Computed values

crystal  space group  system  method  electron effective mass m* [m_0]  measured
Zr3OS5  Cm  -  HSE06 with spin-orbit coupling where it matters, over all directions  0.75  -
Ba4SrO5  I4/m  -  r2SCAN, without spin-orbit coupling, over all directions  0.53  -
NaSc2PS2  P-3m1  -  r2SCAN+rVV10, without spin-orbit coupling, over all directions  0.46  -
Ba3MgCd5As6  P31m  -  HSE06 with spin-orbit coupling where it matters, over all directions  0.13  -
α-germanium(II) selenide  Pnma  -  HSE06 with spin-orbit coupling where it matters, over all directions  0.27  -
IrSiSe  P21/c  carriers: electrons  HSE06 with spin-orbit coupling where it matters, over all directions  0.54  -
Tl2SrTe2  R-3m  carriers: both  HSE06 with spin-orbit coupling where it matters, over all directions  0.34  -
ordered InSe0.25S0.75  Pmn21  -  HSE06 with spin-orbit coupling where it matters, over all directions  0.45  -
PtGeIrAsS2  Pca21  -  HSE06 with spin-orbit coupling where it matters, over all directions  1.07  -
orthorhombic germanium(II) telluride  -  carriers: electrons  HSE06 with spin-orbit coupling where it matters, over all directions  0.19  -
wurtsalt ZnZrN2  P3m1  -  HSE06 with spin-orbit coupling where it matters, over all directions  1.17  -
CuGa3P2S2  Pm  carriers: electrons  HSE06 with spin-orbit coupling where it matters, over all directions  0.23  -
cubic perovskite potassium tantalum oxide  -  -  r2SCAN, without spin-orbit coupling, over all directions  0.46  electron mass 0.8 m_e (perovskite, density-of-states, Seebeck coefficient)
NaHf(CN2)N  Cmme  -  r2SCAN, without spin-orbit coupling, over all directions  0.60  -
lithium metagallate  Pna21  -  r²SCAN  0.42  -
Bi2HfO4Se  P21/c  -  r2SCAN+rVV10, without spin-orbit coupling, over all directions  0.24  -